Calculated properties

r2SCAN molecular dynamics predicts that one impact of a neutral 5 eV H atom on a-SiO$_{2}$ with 1.4 free OH/nm² (incident along the normal, aimed at a point 0.1 Å from the highest Si atom, on a line that passes 1.28 Å from O at the top and 1.96 Å from H 0.1 Å above the top, slab at 0 K, depths below the host's highest atom, negative above it) (remark: one trajectory, not a mean; a learned potential made the glass) has a kinetic energy of the target slab 0.3 fs into the simulation of 0.00 eV, a kinetic energy of the target slab 2.3 fs into the simulation of 0.00 eV, a kinetic energy of the target slab 4.4 fs into the simulation of 0.00 eV, a kinetic energy of the target slab 6.6 fs into the simulation of 0.02 eV, a kinetic energy of the target slab 9.4 fs into the simulation of 0.20 eV and a kinetic energy of the target slab 10.3 fs into the simulation of 0.33 eV.